{"formula": "Cu2PdSn", "sg": "F-43m", "case": "on the lattice of Cu2NiSn", "xc": "GGA-PBE", "computed band gap [eV]": 0.00}
{"formula": "WReSe4", "case": "2D sheet, isotropic in-plane strain of +2.4%", "xc": "r²SCAN", "computed band gap [eV]": 0.00}
{"formula": "InGaAlAs3", "sg": "#44", "xc": "PBEsol+D3(BJ)", "computed band gap [eV]": 0.21}
{"formula": "ZnSnO2", "sg": "P4mm", "xc": "HSE06@PBE", "computed band gap [eV]": 2.23}